According to r2SCAN with HSE06 band edges, K incorporated on the Ba sublattice in Ba3ZnPtO6 (space group R-3c) (in the growth environment that most promotes this defect) (remark: further charges may be stable) has a formation energy with Fermi level at valence band top (charge 0) of 0.68 eV.

According to r2SCAN+rVV10 with HSE06 band edges, Mn incorporated on the Mg sublattice in La2MgZnTe5 (space group Cmc2_1) (in the growth environment that most promotes this defect) has a formation energy with Fermi level at valence band top (charge 0) of 0.06 eV.

At the r2SCAN with HSE06 band edges level, Ni incorporated on the Nb sublattice in foordite (SnNb2O6) (in the growth environment that most promotes this defect) shows a formation energy with Fermi level at valence band top (charge -1) of 5.38 eV, a formation energy with Fermi level at valence band top (charge -2) of 5.45 eV and a formation energy with Fermi level at valence band top (charge -3) of 5.75 eV.

According to r2SCAN with HSE06 band edges, Eu incorporated on the Zn sublattice in zinc-blende ZnS (space group F-43m) (in the growth environment that most promotes this defect) has a formation energy with Fermi level at valence band top (charge 0) of 1.80 eV.

According to r2SCAN with HSE06 band edges, Nb incorporated on the Mo sublattice in K5Na3Mo4O16 (space group P1) (1a site (0.01, 1.01, 0.72), most favorable growth conditions for the defect) (remark: further charges may be stable) has a formation energy with Fermi level at valence band top (charge 0) of 2.41 eV and a formation energy with Fermi level at valence band top (charge -1) of 4.22 eV.

At the r2SCAN with HSE06 band edges level, Ni incorporated on the Mg sublattice in Mg3Al14O24 (space group Cm) (2a site (0.17, 0, 0.42), most favorable growth conditions for the defect) (remark: further charges may be stable) shows a formation energy with Fermi level at valence band top (charge 0) of 0.48 eV.

According to r2SCAN with HSE06 band edges, Ba on the Y site in Ba2YTaO6 (space group I4/m) (in the growth environment that most promotes this defect) has a formation energy with Fermi level at valence band top (charge 0) of 2.09 eV and a formation energy with Fermi level at valence band top (charge -1) of 3.20 eV.

At the r2SCAN with HSE06 band edges level, Nb incorporated on the Hf sublattice in MgHfN2 (space group I4_1/amd) (in the growth environment that most promotes this defect) (remark: further charges may be stable) shows a formation energy with Fermi level at valence band top (charge +1) of -1.22 eV and a formation energy with Fermi level at valence band top (charge 0) of 0.56 eV.

At the r2SCAN with HSE06 band edges level, Ni incorporated on the W sublattice in WO3 (space group P-42_1m) (in the growth environment that most promotes this defect) (remark: further charges may be stable; The perfect crystal gains by a distortion that a defect or a carrier set off in another calculation, so it is probably unstable at 0 K, and these numbers are for the undistorted form) shows a formation energy with Fermi level at valence band top (charge -2) of 8.50 eV.

At the r2SCAN with HSE06 band edges level, La incorporated on the Ba sublattice in hexagonal BaAl2O4 (space group P6_3) (2a site (0, 0, 0), most favorable growth conditions for the defect) (remark: further charges may be stable) shows a formation energy with Fermi level at valence band top (charge +1) of -3.73 eV.

According to r2SCAN with HSE06 band edges, Sb on the In site in InSbO4 (space group P2_1/c) (in the growth environment that most promotes this defect) (remark: further charges may be stable) has a formation energy with Fermi level at valence band top (charge 0) of 0.64 eV.

According to r2SCAN with HSE06 band edges, interstitial Lu in zircon-type LuVO4 (space group I41/amd) (in the growth that favours it most) (remark: further charges may be stable) has a formation energy with Fermi level at valence band top (charge +1) of 0.45 eV.

According to r2SCAN with HSE06 band edges, Nb incorporated on the W sublattice in La6WO12 (space group R-3) (in the growth environment that most promotes this defect) has a formation energy with Fermi level at valence band top (charge -1) of 2.06 eV.

According to r2SCAN+rVV10 with HSE06 band edges, a missing Te atom in Nb3TeI7 (space group P3m1) (at the chemical potentials of the host's decomposition phases) has a formation energy with Fermi level at valence band top (charge -2) of 4.88 eV.

At the r2SCAN with HSE06 band edges level, Fe on Nd's site in NdOCl (space group P4/nmm) (in the growth that favours it most) shows a formation energy with Fermi level at valence band top (charge +1) of -1.38 eV and a formation energy with Fermi level at valence band top (charge 0) of 0.74 eV.

At the r2SCAN with HSE06 band edges level, Ti incorporated on the Nb sublattice in scheelite-type DyNbO4 (in the growth environment that most promotes this defect) (remark: further charges may be stable) shows a formation energy with Fermi level at valence band top (charge -1) of 2.73 eV.

At the r2SCAN with HSE06 band edges level, Mn incorporated on the Sn sublattice in kesterite Ag2ZnSnS4 (in the growth environment that most promotes this defect) (remark: further charges may be stable) shows a formation energy with Fermi level at valence band top (charge +1) of 0.56 eV and a formation energy with Fermi level at valence band top (charge 0) of 0.93 eV.

At the r2SCAN+rVV10 with HSE06 band edges level, Se on Br's site in WOBr4 (space group I4) (in equilibrium with the phases into which the crystal would decompose) shows a formation energy with Fermi level at valence band top (charge +2) of -0.15 eV.

According to r2SCAN with HSE06 band edges, Ti incorporated on the Al sublattice in Al2Si2O7 (space group C2/m) (in the growth environment that most promotes this defect) (remark: The perfect crystal gains by a distortion that a defect or a carrier set off in another calculation, so it is probably unstable at 0 K, and these numbers are for the undistorted form; Its formation energy is below zero at every Fermi level, so either the crystal takes up this defect in bulk, or a competing phase that would limit it isn't listed) has a formation energy with Fermi level at valence band top (charge 0) of -0.78 eV.

At the r2SCAN with HSE06 band edges level, C incorporated on the O sublattice in BiBO3 (space group P2_1/c) (4e position (0.43, 0.61, 0.33), grown under conditions most conducive to this defect) shows a formation energy with Fermi level at valence band top (charge +3) of 0.25 eV.

According to r2SCAN with HSE06 band edges, Nb incorporated on the Zr sublattice in Zr2N2Se (space group P6_3/mmc) (in the growth environment that most promotes this defect) (remark: further charges may be stable) has a formation energy with Fermi level at valence band top (charge +1) of -0.70 eV and a formation energy with Fermi level at valence band top (charge 0) of 0.44 eV.

According to r2SCAN with HSE06 band edges, Mg incorporated on the Cu sublattice in Cu3VTe3S (space group R3m) (in the growth environment that most promotes this defect) (remark: further charges may be stable) has a formation energy with Fermi level at valence band top (charge -1) of 2.24 eV.

According to r2SCAN with HSE06 band edges, Ba on the Au site in BaSr4Au2O8 (space group I4/mmm) (in the growth environment that most promotes this defect) (remark: further charges may be stable) has a formation energy with Fermi level at valence band top (charge 0) of 3.86 eV and a formation energy with Fermi level at valence band top (charge -1) of 5.25 eV.

According to r2SCAN with HSE06 band edges, vanadium on the Mg site in Mg2V2O7 (space group P-1) (2i, frac. coords. 0.07 0.29 0.58, growth conditions minimizing the defect's E_form) (remark: further charges may be stable) has a formation energy with Fermi level at valence band top (charge +3) of -6.85 eV, a formation energy with Fermi level at valence band top (charge +2) of -5.35 eV, a formation energy with Fermi level at valence band top (charge +1) of -2.73 eV and a formation energy with Fermi level at valence band top (charge 0) of 0.45 eV.

According to r2SCAN with HSE06 band edges, Nb incorporated on the Sn sublattice in gamma-Sn3N4 (Wyckoff 8a, (x, y, z) = (0.12, 0.12, 0.12), μi fixed by the compound's decomposition products) (remark: further charges may be stable) has a formation energy with Fermi level at valence band top (charge +1) of -1.54 eV and a formation energy with Fermi level at valence band top (charge 0) of 0.08 eV.

At the r2SCAN with HSE06 band edges level, an interstitial Au atom in baddeleyite-type HfO2 (in the growth environment that most promotes this defect) (remark: further charges may be stable) shows a formation energy with Fermi level at valence band top (charge +3) of -1.23 eV.

According to r2SCAN+rVV10 with HSE06 band edges, an Au self-interstitial in Au(SeO3)Cl (space group P-1) (at the chemical potentials of the host's decomposition phases) (remark: further charges may be stable) has a formation energy with Fermi level at valence band top (charge +2) of -1.26 eV.

At the r2SCAN+rVV10 with HSE06 band edges level, Sn incorporated on the Bi sublattice in Bi2S6O21 (space group P-1) (2i, frac. coords. 0.09 0.09 0.27, growth conditions minimizing the defect's E_form) shows a formation energy with Fermi level at valence band top (charge +1) of -1.03 eV.

At the r2SCAN with HSE06 band edges level, Nb incorporated on the Hf sublattice in Na2HfSi2O7 (space group P-1) (in the growth environment that most promotes this defect) shows a formation energy with Fermi level at valence band top (charge +1) of -3.63 eV, a formation energy with Fermi level at valence band top (charge 0) of 0.55 eV, a formation energy with Fermi level at valence band top (charge -1) of 6.03 eV and a formation energy with Fermi level at valence band top (charge -2) of 13.05 eV.

According to r2SCAN with HSE06 band edges, an O self-interstitial in alpha-Ga4GeO8 (space group C2/m) (in the growth environment that most promotes this defect) has a formation energy with Fermi level at valence band top (charge +2) of 1.10 eV.

According to r2SCAN with HSE06 band edges, Mg on In's site in Ba2InGaO5 (space group Imma) (in the growth that favours it most) has a formation energy with Fermi level at valence band top (charge 0) of 1.24 eV.

At the r2SCAN with HSE06 band edges level, Co on Mg's site in CaMg2N2 (space group P-3m1) (in the growth that favours it most) shows a formation energy with Fermi level at valence band top (charge +3) of -0.38 eV and a formation energy with Fermi level at valence band top (charge +1) of 0.15 eV.